trigonal GaAlNP (space group P3m1), -0.75% uniaxial strain along [11-20] | SOGGA11 | E_strained − E_unstrained 0.418 meV/atom | uniaxial stress σ (positive in tension) -1.149 GPa
L12 Fe₃Ge, -3% uniaxial strain along [111] | SevenNet-0 (machine-learned potential) | E_strained − E_unstrained 6.794 meV/atom | uniaxial stress σ (positive in tension) -6.157 GPa
Zn2TeSe (space group Cm), +0.8% biaxial strain in the (001) plane | PBEsol | E_strained − E_unstrained 0.408 meV/atom | mean in-plane stress σ_∥ (positive = tensile) 0.271 GPa
rhombohedral K₅H₄F (space group R3̄m), +2.4% shear strain between [0001] and [11-20] | r²SCAN | E_strained − E_unstrained 0.540 meV/atom | tangential stress 0.333 GPa
CdTe, +1.5% uniaxial strain along [110] | r²SCAN | E_strained − E_unstrained 0.968 meV/atom | uniaxial stress σ (positive in tension) 0.583 GPa
orthorhombic Al₄CO₄ (space group Cmc2₁), -1% uniaxial strain along [010] | r2SCAN+D3(BJ)-ATM | E_strained − E_unstrained 0.505 meV/atom | uniaxial stress σ (positive in tension) -1.311 GPa
Al4GeO8 (space group C2/m), +2% uniaxial strain along [100] | MACE-MPA-0 (machine-learned potential) | E_strained − E_unstrained 1.864 meV/atom | uniaxial stress σ (positive in tension) 3.001 GPa
trigonal CaSn₂ (space group P3̄m1), +4.5% uniaxial strain along [11-20] | HSE06 | E_strained − E_unstrained 7.508 meV/atom | uniaxial stress σ (positive in tension) 1.845 GPa